Q: What does r²SCAN+rVV10 give for a surface Au atom (bonded to 9 Au, and to Cl of the adsorbate; level with the adsorbate-free surface's top heavy atom; one of 3 alike) beside the adsorbed product of the step MoO2Cl2 → MoO2Cl* + Cl* on clean Au(111) (adsorption density 0.86 nm⁻²) (remark: the real surface's full reconstruction is left out; the product may have lower forms)?
A: The shortest Au-Au bond distance is 2.79 Å, the d_max(Au–Au) is 3.21 Å and the bond length between surface Au and adsorbate Cl is 2.62 Å.

Q: What does r²SCAN+rVV10 + harmonic transition-state theory give for an O dangling bond (backed by one Al) near the interface of amorphous Al2O3 on monolayer MoS2 (0.9 Å into the amorphous Al2O3 from interface 2, total charge 0, reaction: O-H → bare O + H on a nearby anion) (remark: one path at one site in one model; a route with other bond changes is lower; only H's modes are counted; no tunnelling; not checked against measurements)?
A: The factor by which the forward reaction is faster with hydrogen than with deuterium at 125 °C is 3.6, the factor by which the forward reaction is faster with hydrogen than with deuterium at 400 °C is 2.4, the deuterium kinetic isotope effect (kH/kD) for the backward reaction at 125 °C is 1.5 and the deuterium kinetic isotope effect (kH/kD) for the backward reaction at 400 °C is 1.4.

Task: estimate the LAK ΔSCF on r²SCAN geometries result for a Ga atom (with a share of the trapped electrons; neighbours O at 1.90, 1.92 and 1.93 Å; nearest metal Zn at 2.49 Å; 1.69 Å from the defect) at an O vacancy (charge 0; the missing O was bonded to 2 Ga and 1 Zn; nearest metals Zn at 1.6 Å, Ga at 1.7 Å, Ga at 2.3 Å, Ga at 2.8 Å and Zn at 3.7 Å) in amorphous In-Ga-Zn oxide (In:Ga:Zn = 1:2:1) (remark: not checked against measurements; a learned potential made the glass).
Answer: ΔEB(Ga 2p) with respect to the pristine-film Ga average -0.70 eV

Q: What does a collision-limit estimate on PBE0-D3(BJ) give for the gas-phase reaction Ta(CF3)Cl4 → TaCl4 + CF3 (remark: not checked against measurements)?
A: The upper limit of log10 k∞ (k∞ in s⁻¹) at 200 °C is -1.3 and the upper limit of log10 k∞ (k∞ in s⁻¹) at 300 °C is 2.3.

Task: estimate the r2SCAN meta-GGA result for a Ga atom (bonded to 5 O; 3.49 Å from the defect) at interstitial H (charge -1; as H on metal; nearest metals Zn at 1.7 Å, Ga at 1.7 Å, Zn at 2.8 Å, Ga at 3.1 Å and Ga at 3.1 Å) in amorphous Ga-Zn oxide (Ga:Zn = 5:1) (remark: such values missed their lab check; a learned potential made the glass; usually not the lowest form at this charge).
Answer: ⁷¹Ga quadrupolar coupling constant C_Q -14.5 MHz and electric-field-gradient (EFG) asymmetry η 0.38

Task: estimate the CCSD(T)//ωB97X-D3(BJ) result for the homogeneous gas-phase protolytic reaction between IrCl3 and HCOOH producing Ir(HCOO)Cl2 and HCl (remark: the same calculation in ωB97M-V missed its lab check on transition metals' reaction enthalpies; a large T1 diagnostic; strong spin-orbit coupling is left out).
Answer: heat of reaction ΔH at 298 K -25.8 kJ mol⁻¹

Task: estimate the DD-PBE0 on HSE06 geometries result for a pair made of Mg at the Hf position and Sc at the Hf position in monoclinic hafnia (P21/c, monoclinic) (charge 0, spin 1/2, about C1 symmetry, nucleus: Sc with 7 O at 2.10 to 2.28 Å, part of the defect, 2.28 Å from the atom with the most spin) (remark: transition-metal guests' couplings missed their lab check).
Answer: ⁴⁵Sc isotropic hfc constant -3.80 MHz and axial ⁴⁵Sc HFC parameter b (A∥ = A_iso + 2b) 0.92 MHz

Task: estimate the r²SCAN+rVV10 result for the reaction 1/2 S2(g) → S(surface) on initially clean Ge(100)-p(2×2) with buckled dimers after adsorption of 9.4 S atoms per nm² (cell area 1.28 nm²) (remark: this method missed its lab check on metals; a rebuilt layer, which a real surface needn't reach).
Answer: mean differential reaction energy over the range from zero to this coverage -1.70 eV and average reaction energy from 6.2 per nm² to this coverage -1.38 eV

Task: estimate the transition-state theory on r²SCAN+rVV10 with PBEsol's prefactor result for a Fe adatom on Hf(0001) (remark: this method missed its lab check on barriers; the search for paths was incomplete; the adatom is metastable, as it's lower once it enters or rearranges the surface; functionals disagree on its spin; the slab's magnetism may be an artefact; only a scale, as the barrier is under 3 kT).
Answer: jump rate per path along the easiest diffusion direction at 100 °C 5.7e+11 s⁻¹, jump rate per path along the easiest diffusion direction at 250 °C 1.2e+12 s⁻¹ and jump rate per path along the easiest diffusion direction at 400 °C 1.8e+12 s⁻¹

Task: estimate the harmonic transition-state theory on optB88-vdW//rev-vdW-DF2 result for the reaction Ti(N(CH3)2)3(Cp)* + H* → Ti(N(CH3)2)3* + CpH* on Si-terminated TiSi(210) (axes b < c < a) (remark: the same calculation in rev-vdW-DF2 missed its lab check on barriers; the path may rise further; a lower path, on which other bonds change too, may exist; an H atom lies under the surface at this top, so a lower path may exist; only an estimate, as no saddle converged).
Answer: 200 °C forward rate constant per site at unit coverages, log10(k/s⁻¹) 4.5, 300 °C forward rate constant per site at unit coverages, log10(k/s⁻¹) 6.3, 400 °C forward rate constant per site at unit coverages, log10(k/s⁻¹) 7.5 and log10 of the reverse rate constant in s⁻¹ at 300 °C, per site at unit coverages 1.3

Task: estimate the harmonic transition-state theory on rev-vdW-DF2 result for SiH3CH3* dissociation into SiH2CH3* and H* on Si-terminated Mo3Si(110) with 17.7 preadsorbed Mo atoms per nm² (A = 1.35 nm²) (remark: this method missed its lab check on clean surfaces' barriers; an adsorbed state may be short-lived; no saddle, as the path falls straight to the products; may be too fast, as any rise to the separated fragments isn't counted; a reactant or product has no intact minimum; further bonds break past the saddle).
Answer: log10 of the reverse rate constant in s⁻¹ at 300 °C, per site at unit coverages -1.8

Q: What does harmonic transition-state theory on rev-vdW-DF2 give for the PH(a) → H(a) + P(a) dissociation step on the Rh(100) facet (remark: this method missed its lab check on barriers; the saddle is mainly another motion than the bond's breaking)?
A: The log₁₀ of the forward rate constant kf (s⁻¹) at 200 °C is 7.4, the log₁₀ of the forward rate constant kf (s⁻¹) at 300 °C is 8.4, the log₁₀ of the forward rate constant kf (s⁻¹) at 400 °C is 9.1 and the log10 of the reverse rate constant in s⁻¹ at 300 °C, per site at unit coverages is 4.2.

Q: What does HSE06-D3(BJ)//r²SCAN+rVV10 with a ωB97M-V cluster correction give for the reaction O-AlMe2* + Me2NNH2 → O-AlMe(NHNMe2)* + CH4 (co-reactant's ligand exchange; following O-H* + AlMe3 → O-AlMe2* + CH4; the grafted Al is bonded to one O and one OH of the surface) on OH-terminated α-cristobalite SiO2(101) with 4.9 OH nm⁻² as single silanols (simulation cell of area 1.63 nm²) (remark: not checked against measurements; includes a rearrangement of the surface)?
A: The ΔE_ads of the pre-reaction complex (negative when bound) is -1.14 eV.

Q: What does PBEsol on HSE06 geometries give for a pair made of Al at the La position and F at the O position in hexagonal lanthana (charge 0, spin 1/2, on the O site with 6 La at a mean 2.73 Å, about C1 symmetry, nucleus: La with 7 O at 2.33 to 2.87 Å, 3.7 Å from the atom with the most spin) (remark: the cell is far too small for this state)?
A: The net spin within the atom's Voronoi cell is 0.100 electrons.

Task: estimate the r2SCAN meta-GGA result for Ti substituting for Al at the coincidence interface of NiAl(110) with Si-terminated 3C-SiC(111) (solute occupying the most compressed Al site, one per 1.16 nm², surface cells matched 10:14, rotated by 10.9°, SiC strained 1.4% and -0.6%) (remark: not checked against measurements; an idealized interface, with no sites tried inside the SiC).
Answer: segregation energy E_seg (zero: solute substituting in bulk NiAl, negative: bound) -0.14 eV

Task: estimate the HSE06 hybrid DFT result for a pair made of Ge at the Si position and O at the N position in β-silicon nitride (P63/m, hexagonal) (most stable configuration of each charge state) (remark: not checked against measurements).
Answer: Fermi level above EV at which the stable charge state changes between +1 and -1, for a hydrostatic volume change of -1.5% 2.990 eV, Fermi level above EV at which the stable charge state changes between +1 and -1, for a hydrostatic volume change of +1.5% 2.959 eV, (+1/-1) charge transition level above the VBM at -2% biaxial strain in the (001) plane 3.060 eV, (+1/-1) charge transition level above the VBM at +2% biaxial strain in the (001) plane 2.842 eV, Fermi level above EV at which the stable charge state changes between +1 and -1, for the lowest-energy defect orientation at -1% strain under uniaxial stress along [100] 2.949 eV and Fermi level above EV at which the stable charge state changes between +1 and -1, for the lowest-energy defect orientation at +1% strain under uniaxial stress along [100] 2.929 eV

Task: estimate the r2SCAN meta-GGA result for Si-site Nb at a perfect (undissociated) screw dislocation in cubic silicon (Si) (Fd-3m, cubic) (Burgers vector 1/2⟨110⟩, line along ⟨110⟩, core structure: glide set, reconstructed with a double period, one defect per 15.4 Å of line) (remark: not checked against measurements).
Answer: bulk defect level (+1/0) above Ev 0.21 eV and bulk defect level (0/-1) above Ev 0.39 eV

Q: What does RPBE on r²SCAN geometries give for Bi at the Ti position in cubic titanium mononitride (TiN) (Fm-3m, cubic) (chemical potentials bounded by the elemental phases or spontaneous vacancy formation, competing compounds not considered) (remark: not checked against measurements)?
A: The solution energy of Bi under Ti-rich conditions, relative to bulk Bi is 8.10 eV and the solution energy of Bi under N-rich conditions, relative to bulk Bi is 6.33 eV.

Q: What does HSE06 hybrid DFT give for O on N's site next to a vacancy of Ga in wurtzite GaN (P63mc) (net spin 2 μB at charge 0 and 1 μB at charge -1) (remark: the spin is unsure; such values missed their lab check)?
A: The PL band width W(0 K) for hole capture by the -1 state is 0.33 eV.

Task: estimate the r²SCAN on HSE06 geometries result for Ga on Mg's site next to Ga on Mg's site in MgO (Fm-3m) (charge +1, spin 1/2, about C2v symmetry, nucleus: Ga with 6 O at 2.07 to 2.27 Å, part of the defect and with the most spin) (remark: this charge is never the stable one; the isotropic part lacks core polarization; in a test radical the isotropic part was over 25% off the all-electron value).
Answer: Fermi contact term for ⁶⁹Ga 7484 MHz and axial hyperfine coupling constant b of ⁶⁹Ga (with A∥ = a + 2b) 5.37 MHz

Task: estimate the rev-vdW-DF2 result for CH2CH2I adsorbed on O-precovered Ru(0001) with 9.8 O atoms per nm² (A = 1.02 nm²) (remark: this method missed its lab check on clean surfaces).
Answer: E_form (ref. CH4(g), HI(g), H2(g)) 0.89 eV

Q: What does HSE06 hybrid DFT give for polar orthorhombic (Pca21) Hf0.5Zr0.5O2 with Sc on 6.25% of the cation sites and P on 6.25% of the cation sites (stress-free, one quasi-random Hf14Zr14Sc2P2O64 cell) (remark: not checked against measurements; uncertain, as one strain is very soft)?
A: The bulk modulus (Voigt–Reuss–Hill average) is 181 GPa and the Hill-averaged shear modulus is 81 GPa.

Q: What does TASK on r²SCAN geometries give for SnO2 (P42/mnm) with S on 1.04% of the O sites (5.7×10²⁰ cm⁻³) (periodic array of neutral dopants, at the undoped r2SCAN lattice, site symmetry m, no spin-orbit coupling) (remark: not checked against measurements; another form is close in energy, and other methods may prefer it)?
A: The free carriers per dopant in the host bands is 0.00.

Q: What does r²SCAN+rVV10 give for polar orthorhombic (Pca21) Hf0.5Zr0.5O2 with Al on 6.25% of the cation sites and F on 3.12% of the anion sites (stress-free, one quasi-random Hf15Zr15Al2O62F2 cell, single domain, axis 1 the long one and 3 along the polarization as counted from fluorite) (remark: not checked against measurements)?
A: The elastic stiffness C44 is 86 GPa, the elastic stiffness C55 is 80 GPa and the elastic stiffness C66 is 116 GPa.